DFT results

A neutral Ga vacancy in CaGaSn (P63/mmc) (36-atom cell) was studied in r²SCAN, where its mean outward displacement of first-shell atoms from the defect site equals -0.085 Å and its largest displacement magnitude among host-lattice atoms equals 0.386 Å. A neutral O monovacancy (VO) (site 4 of 4) in As2CuMn2O8 (P-1, No. 2) (26-atom cell) was studied in r²SCAN, where its mean outward displacement of first-shell atoms from the defect site equals -0.352 Å and its largest displacement magnitude among host-lattice atoms equals 0.359 Å. Within r²SCAN, a neutral Mn-on-Si antisite (MnSi) in YMn4Si2 (yttrium manganese silicide) (Cmmm, No. 65) (28-atom cell) is found to have a mean outward displacement of first-shell atoms from the defect site of -0.017 Å and a largest displacement magnitude among host-lattice atoms of 0.088 Å. A neutral Ba monovacancy (VBa) in BaLaPd2As2 (barium lanthanum palladium arsenide) (P-3m1, No. 164) (24-atom cell) was studied in r²SCAN, where its mean outward displacement of first-shell atoms from the defect site equals -0.010 Å and its largest displacement magnitude among host-lattice atoms equals 0.047 Å. A neutral Pd-on-Co antisite (PdCo) (next to 11 Co and 1 Pd) in Co-Pd compound Co8Pd (I4/mmm, No. 139) (27-atom cell) was studied in r²SCAN, where its mean outward displacement of first-shell atoms from the defect site equals 0.046 Å and its largest displacement magnitude among host-lattice atoms equals 0.061 Å. A neutral Ge monovacancy (VGe) (site 1 of 3) in γ-lead tetragermanate (28-atom cell) was studied in r²SCAN, where its mean outward displacement of first-shell atoms from the defect site equals 0.197 Å and its largest displacement magnitude among host-lattice atoms equals 0.626 Å. A neutral S monovacancy (VS) (site 5 of 6) in S6SeZn7 (Cm, No. 8) (28-atom cell) was studied in r²SCAN, where its mean outward displacement of first-shell atoms from the defect site equals -0.162 Å and its largest displacement magnitude among host-lattice atoms equals 0.666 Å. Within r²SCAN, a neutral Cu-on-Au antisite (CuAu) (site 1 of 2) in Au-Cu-Sn compound Au3Cu5Sn8 (P-3m1, No. 164) (48-atom cell) is found to have a mean outward displacement of first-shell atoms from the defect site of -0.089 Å and a largest displacement magnitude among host-lattice atoms of 0.098 Å. Within r²SCAN, a neutral Cs monovacancy (VCs) in C2ClCsN2Ni (I4/mmm, No. 139) (28-atom cell) is found to have a mean outward displacement of first-shell atoms from the defect site of -0.061 Å and a largest displacement magnitude among host-lattice atoms of 0.240 Å. A neutral As monovacancy (VAs) in Yb4Rh7As6 (ytterbium rhodium arsenide) (Im-3m, No. 229) (34-atom cell) was studied in GGA-PBEsol, where its mean outward displacement of first-shell atoms from the defect site equals 0.097 Å and its largest displacement magnitude among host-lattice atoms equals 0.341 Å. A neutral Cu monovacancy (VCu) in Ca-Au-Cu compound CaAuCu4 (F-43m, No. 216) (24-atom cell) was studied in r²SCAN, where its mean outward displacement of first-shell atoms from the defect site equals 0.033 Å and its largest displacement magnitude among host-lattice atoms equals 0.123 Å. A neutral Ta monovacancy (VTa) in Ti-Ta-Mo compound TiTa2Mo3 (P4/mmm, No. 123) (24-atom cell) was studied in r²SCAN, where its mean outward displacement of first-shell atoms from the defect site equals -0.048 Å and its largest displacement magnitude among host-lattice atoms equals 0.064 Å. A neutral Zr-on-Bi antisite in HfZrBi (I4mm) (27-atom cell) was studied in r²SCAN, where its mean outward displacement of first-shell atoms from the defect site equals 0.031 Å and its largest displacement magnitude among host-lattice atoms equals 0.125 Å. Within r²SCAN+D3(BJ), a neutral Ti monovacancy (VTi) in TiAl2Cl8 (titanium aluminum chloride) (C2/c, No. 15) (44-atom cell) is found to have a mean outward displacement of first-shell atoms from the defect site of 0.091 Å and a largest displacement magnitude among host-lattice atoms of 0.355 Å. Within r²SCAN, a neutral Pd-on-Ni antisite (site 2 of 4) in CoPd2Ni9 (P4/mmm) (48-atom cell) is found to have a mean outward displacement of first-shell atoms from the defect site of 0.048 Å and a largest displacement magnitude among host-lattice atoms of 0.065 Å. Within r²SCAN+D3(BJ), a neutral S vacancy (site 3 of 10) in Hf2ZrSn2S10 (Cm) (30-atom cell) is found to have a mean outward displacement of first-shell atoms from the defect site of 0.407 Å and a largest displacement magnitude among host-lattice atoms of 0.566 Å. Within r²SCAN, a neutral Mg-on-Zn antisite (MgZn) (site 1 of 2) in MgCdZn4O6 (magnesium cadmium zinc oxide) (P3, No. 143) (36-atom cell) is found to have a mean outward displacement of first-shell atoms from the defect site of -0.007 Å and a largest displacement magnitude among host-lattice atoms of 0.018 Å. A neutral Te vacancy (site 1 of 4) in BeZnTe2 (Cm) (32-atom cell) was studied in r²SCAN, where its mean outward displacement of first-shell atoms from the defect site equals -0.102 Å and its largest displacement magnitude among host-lattice atoms equals 1.096 Å. A neutral In monovacancy (VIn) in Zr-Au-In compound ZrAuIn (P6_3/mmc, No. 194) (36-atom cell) was studied in r²SCAN, where its mean outward displacement of first-shell atoms from the defect site equals -0.054 Å and its largest displacement magnitude among host-lattice atoms equals 0.238 Å. Within r²SCAN, a neutral P-on-Sb antisite (PSb) (next to 4 Ga) in AlGa5P2Sb4 (P1, No. 1) (24-atom cell) is found to have a mean outward displacement of first-shell atoms from the defect site of -0.184 Å and a largest displacement magnitude among host-lattice atoms of 0.202 Å. A neutral Sb monovacancy (VSb) (next to 4 Ga) in As3Ga5InSb3 (Pm, No. 6) (24-atom cell) was studied in r²SCAN, where its mean outward displacement of first-shell atoms from the defect site equals -0.259 Å and its largest displacement magnitude among host-lattice atoms equals 0.564 Å. Within r²SCAN+rVV10, a neutral S vacancy (next to 1 Re and 2 W) in W3ReS4Se4 (Pmm2) (24-atom cell) is found to have a mean outward displacement of first-shell atoms from the defect site of 0.058 Å and a largest displacement magnitude among host-lattice atoms of 0.187 Å. Within r²SCAN, a neutral Ti-on-Sr antisite (TiSr) in SrPbTi2O6 (strontium lead titanium oxide) (C2/m, No. 12) (40-atom cell) is found to have a mean outward displacement of first-shell atoms from the defect site of -0.298 Å and a largest displacement magnitude among host-lattice atoms of 0.442 Å. A neutral W vacancy in W2TiMoTe8 (P-6m2) (36-atom cell) was studied in r²SCAN+rVV10, where its mean outward displacement of first-shell atoms from the defect site equals -0.034 Å and its largest displacement magnitude among host-lattice atoms equals 0.041 Å.